First-principles data

Crystal  Space group  Case  Method  Remark  p-projected spin magnetization within the atom's PAW sphere [electrons]
α-Al2O3  -  calcium-gallium pair (Ca_Al–Ga_Al), charge 0, spin 1/2, about C1 symmetry, nucleus: O with 3 Al at 1.87 to 2.00 Å, with the most spin  hybrid DFT (HSE06)  -  0.473
monoclinic ZrO2  P21/c  Ni on Zr's site, charge +1, spin 1/2, about C1 symmetry, nucleus: O with 1 Ni at 1.85 Å and 2 Zr at 2.10 to 2.17 Å, 2.56 Å from the atom with the most spin  hybrid DFT (HSE06)  a lower, rearranged state exists  0.034
baddeleyite-type HfO2  -  scandium-tantalum pair (Sc_Hf–Ta_Hf), charge +1, spin 1/2, about C1 symmetry, nucleus: O with 3 Hf at 2.04 to 2.15 Å, 2.76 Å from the atom with the most spin  hybrid DFT (HSE06)  -  0.047